First-principles data

SrNbO3 (Pnma, No. 62) (r2SCAN structure, axes a < c < b) was studied in PBEsol + Boltzmann transport with a constant mean free path (remark: the same calculation in r2SCAN missed its lab check), where its ordinary weak-field Hall coefficient at 295 K (negative if electron-like) (field along a) equals -3.08 ×10⁻¹⁰ m³/C, its ordinary weak-field Hall coefficient at 295 K (negative if electron-like) (field along b) equals -3.12 ×10⁻¹⁰ m³/C, its ordinary weak-field Hall coefficient at 295 K (negative if electron-like) (field along c) equals -3.05 ×10⁻¹⁰ m³/C and its ordinary weak-field Hall coefficient at 295 K (negative if electron-like) (averaged over directions) equals -3.08 ×10⁻¹⁰ m³/C. the gas-phase dissociative ionization e⁻ + BMe2(SMe) → BMe2⁺ + SMe + 2 e⁻ was studied in PBE0-D3(BJ)//ωB97X-D3(BJ) (remark: not checked against measurements), where its thermochemical threshold energy at 0 K equals 10.53 eV. Within DD-PBE0 on HSE06 geometries, a vacancy of Zr in monoclinic ZrO2 (P21/c) (charge -3, spin 1/2, about C1 symmetry, nucleus: Zr with 7 O at 2.04 to 2.29 Å, 2.06 Å from the atom with the most spin) (remark: this charge is never the stable one; the isotropic part is numerically unsure by about 3 MHz; the isotropic part lacks core polarization) is found to have an isotropic ⁹¹Zr hyperfine coupling a of 10.7 MHz. Within DD-PBE0, N on O's site in amorphous InGaZnO4 (at an O site originally bonded to Zn at 1.96 Å, In at 2.03 Å, In at 2.08 Å) (remark: a learned potential made the glass; not checked against measurements, and a related check on crystals missed; a single hole may be bound too weakly; one site in one model) is found to have a transition level below conduction band (+1/0) of 1.89 eV, a transition level below conduction band (0/-1) of 0.53 eV, a transition level above valence band (+1/0) of 1.44 eV and a transition level above valence band (0/-1) of 2.80 eV. Interstitial Al at the 90° Shockley partial in Si (Fd-3m) (Burgers vector 1/6⟨112⟩, line along ⟨110⟩, glide plane (111), core structure: glide set, with the double-period reconstruction, one defect per 15.4 Å of line) was studied in DFT (r2SCAN) (remark: this method missed its lab check), where its binding energy to the dislocation (positive if they attract, Fermi level 0.07 eV above the valence band) equals 1.08 eV and its binding energy to the dislocation (positive if they attract, Fermi level 0.59 eV above the valence band) equals 1.08 eV. Within DFT (r2SCAN), Heusler YAg2In (r2SCAN structure) is found to have a mean Fermi velocity of 7.96 ×10⁵ m/s. Within r2SCAN-D4//ωB97X-D3(BJ), gaseous RuCp⁻ (quintet, anion of: (cyclopentadienyl)ruthenium) (remark: the singlet is spin-contaminated, so the true gap may differ much; a ground state's spin is unsure) is found to have an electronic energy of the singlet relative to the quintet of 0.30 eV. electron-impact ion-pair formation from gas-phase SiCl(NH3) producing SiCl⁻ and NH3⁺ was studied in ωB97M-V//ωB97X-D3(BJ) (remark: not checked against measurements), where its thermochemical threshold energy at 0 K equals 9.84 eV.